Simulation summary

monoclinic Sc₄La₂As₂S (Cm, No. 8) / DFT-r2SCAN / mean atomic volume: 24 A^3/atom